Calculated properties

DFT (r2SCAN) gives Al5InLa5 in P-6m2 a NN Al–Al separation of 2.73 Å, a distance between the nearest lanthanum and aluminum atoms of 3.12 Å and a distance between the nearest lanthanum and indium atoms of 3.27 Å. DFT (r2SCAN) gives Pd2RhSc8 in C2/m a distance between the nearest scandium and palladium atoms of 2.62 Å and a distance between the nearest scandium and rhodium atoms of 2.72 Å. DFT (r2SCAN) gives PdHf2Sb3 in P-4m2 a distance between the nearest palladium and antimony atoms of 2.78 Å and a distance between the nearest hafnium and antimony atoms of 2.96 Å. r2SCAN+rVV10 predicts that C18H13Br in P-1 has a distance between the nearest carbon and hydrogen atoms of 1.08 Å, a NN C–C separation of 1.38 Å and a distance between the nearest carbon and bromine atoms of 1.90 Å. DFT (r2SCAN) predicts that AuMn2 in I4/mmm has a NN Mn–Mn separation of 2.73 Å and a distance between the nearest manganese and gold atoms of 2.75 Å. DFT (r2SCAN) gives Pt2Pd5Ti5 in C2/m a distance between the nearest titanium and platinum atoms of 2.61 Å and a distance between the nearest titanium and palladium atoms of 2.64 Å. DFT (r2SCAN) gives Ti2FeAl2 in I41/amd a distance between the nearest titanium and iron atoms of 2.44 Å and a distance between the nearest iron and aluminum atoms of 2.47 Å. DFT (r2SCAN) gives SnAuSr in C2/m a distance between the nearest gold and tin atoms of 2.79 Å and a distance between the nearest strontium and gold atoms of 3.33 Å.